Simulation summary

ZrFe2Pd8 (C2/m) was studied in DFT (r2SCAN), where its magnetization M equals 0.69 μB per atom. Within r²SCAN+rVV10, C9H16O5Si2 (C2/c) is found to have a G of 7.4 GPa, a modulus of elasticity in tension of 18.5 GPa, a Poisson's ratio of 0.25, a ρ of 1.58 g/cm^3, an incompressibility K of 12.2 GPa and a universal anisotropy factor A_U of 2.1. CsCl-type PuRu (Pm-3m) was studied in DFT (r2SCAN), where its Pu 6d PDOS at E_F (states/eV/Pu atom) equals 0.30, its Pu 5f PDOS at E_F (states/eV/Pu atom) equals 2.08 and its Ru 4d PDOS at E_F (states/eV/Ru atom) equals 0.58. Within DFT (r2SCAN), CaNiIn (Pnma) is found to have a product of resistivity and electron mean free path along the least favourable axis of 27.9 ×10⁻¹⁶ Ω m².